DFT results

## BeCd2STe2 (Cm)
GGA-PBEsol results
remark: doubtful
relative permittivity εr (electronic contribution, averaged over directions): 7.902
n∞ (orientational average): 2.811

## SnSi3O8 (P1)
GGA-PBEsol results
relative permittivity εr (electronic contribution, averaged over directions): 2.342
n∞ (orientational average): 1.530

## Sr2MgSe3 (Immm)
r²SCAN results
relative permittivity εr (electronic contribution, averaged over directions): 5.137
n∞ (orientational average): 2.267

## calcium pyrovanadate (P-1)
r2SCAN+D3(BJ)-ATM results
relative permittivity εr (electronic contribution, averaged over directions): 3.776
n∞ (orientational average): 1.943

## Bi2In2SO5 (P1)
r2SCAN+D3(BJ) results
relative permittivity εr (electronic contribution, averaged over directions): 6.177
n∞ (orientational average): 2.485

## BaGeO3 (P212121)
EV93 results
relative permittivity εr (electronic contribution, averaged over directions): 3.155
n∞ (orientational average): 1.776
experiment: BaGeO3 (hexagonal): refractive index 1.678 (at 589 nm, least principal value)

## diindium trisulfide (Imm2), uniaxial [100] strain of -1%
GGA-PBEsol results
remark: doubtful
relative permittivity εr (electronic contribution, averaged over directions): 6.556
n∞ (orientational average): 2.560
experiment: In2S3 (β, I41/amd): electronic permittivity 6.5 (300 K, n-type); In2S3 (γ, P-3m1): refractive index 2.84 (300 K, Sb-doped)

## Ba6ZrO8 (Fm-3m)
r2SCAN+D3(BJ) results
relative permittivity εr (electronic contribution, averaged over directions): 3.680
n∞ (orientational average): 1.918
extraordinary minus ordinary refractive index: 0.000

## Cd3S2Se (R3m)
r²SCAN results
remark: doubtful
relative permittivity εr (electronic contribution, averaged over directions): 5.779
n∞ (orientational average): 2.404

## PbB2SeS3 (C2)
r²SCAN results
relative permittivity εr (electronic contribution, averaged over directions): 7.400
n∞ (orientational average): 2.720

## Ca2SnGeTe4 (P2/m)
GGA-PBEsol results
remark: doubtful
relative permittivity εr (electronic contribution, averaged over directions): 13.22
n∞ (orientational average): 3.636

## Ga5InN6 (P3m1)
GAM results
remark: doubtful
relative permittivity εr (electronic contribution, averaged over directions): 6.204
n∞ (orientational average): 2.491

## NaScAs2O7 (C2)
r2SCAN+D3(BJ) results
relative permittivity εr (electronic contribution, averaged over directions): 3.131
n∞ (orientational average): 1.769

## Cs2Pb2O3 (R-3m)
GGA-PBEsol results
remark: doubtful
relative permittivity εr (electronic contribution, averaged over directions): 4.959
n∞ (orientational average): 2.227

## BaAlGaO4 (Cc)
AK13 results
relative permittivity εr (electronic contribution, averaged over directions): 2.837
n∞ (orientational average): 1.684

## Na2LiH2At (I4/mmm)
r²SCAN results
relative permittivity εr (electronic contribution, averaged over directions): 3.754
n∞ (orientational average): 1.938
extraordinary minus ordinary refractive index: -0.056

## silver tetracyanoborate (P-43m), uniaxial [001] strain of -2%
DFT-LDA results
relative permittivity εr (electronic contribution, averaged over directions): 2.532
n∞ (orientational average): 1.591
extraordinary minus ordinary refractive index: -0.013

## Ca3AsClBr2 (P4/mmm)
PBEsol+D3(BJ) results
relative permittivity εr (electronic contribution, averaged over directions): 4.992
n∞ (orientational average): 2.234
extraordinary minus ordinary refractive index: 0.054

## BaSrMgB2S6 (Cm), +2% equibiaxial strain in (100)
r2SCAN+D3(BJ)-ATM results
relative permittivity εr (electronic contribution, averaged over directions): 4.614
n∞ (orientational average): 2.148

## NaHgI3 (C2/m)
GGA-PBEsol results
relative permittivity εr (electronic contribution, averaged over directions): 4.695
n∞ (orientational average): 2.167

## Ag2CaSnS4 (I-42m)
GGA-PBEsol results
remark: doubtful
relative permittivity εr (electronic contribution, averaged over directions): 6.819
n∞ (orientational average): 2.611

## RbK2LaBr6 (R3), -0.5% equibiaxial strain in (0001)
r2SCAN+D3(BJ) results
relative permittivity εr (electronic contribution, averaged over directions): 2.551
n∞ (orientational average): 1.597
extraordinary minus ordinary refractive index: -0.001

## Ga4Al2P3As3 (P-4m2), +4.5% uniaxial strain along [100]
r2SCAN+D4 results
remark: doubtful
relative permittivity εr (electronic contribution, averaged over directions): 9.592
n∞ (orientational average): 3.097

## ZnIn2SnO6 (R3)
GGA-PBEsol results
remark: doubtful
relative permittivity εr (electronic contribution, averaged over directions): 5.009
n∞ (orientational average): 2.238

## Pb2ZnO2BrCl (Cm)
r²SCAN results
relative permittivity εr (electronic contribution, averaged over directions): 4.969
n∞ (orientational average): 2.229

## Pb2MgSSe2 (Imm2)
GGA-PBEsol results
remark: doubtful
relative permittivity εr (electronic contribution, averaged over directions): 13.70
n∞ (orientational average): 3.701

## CaMg2CdO4 (Cmmm), -3% equibiaxial strain in (001)
r²SCAN results
relative permittivity εr (electronic contribution, averaged over directions): 3.679
n∞ (orientational average): 1.918

## Li4Zn4As3P (Cm)
GGA-PBEsol results
remark: doubtful
relative permittivity εr (electronic contribution, averaged over directions): 13.38
n∞ (orientational average): 3.659

## Mg4OTe3 (R3m)
N12 results
remark: doubtful
relative permittivity εr (electronic contribution, averaged over directions): 5.765
n∞ (orientational average): 2.401

## GaAl3N4 (Pmn21)
GGA-PBEsol results
relative permittivity εr (electronic contribution, averaged over directions): 4.861
n∞ (orientational average): 2.205

## silicon(IV) oxide (C2221)
r2SCAN+D3(BJ)-ATM results
relative permittivity εr (electronic contribution, averaged over directions): 2.151
n∞ (orientational average): 1.467
experiment: SiO2 (amorphous, fused quartz): refractive index 1.46 (visible); SiO2 (α-quartz, P3121): electronic permittivity 2.4

## CaBiO3 (R3)
N12 results
relative permittivity εr (electronic contribution, averaged over directions): 5.058
n∞ (orientational average): 2.249
extraordinary minus ordinary refractive index: -0.004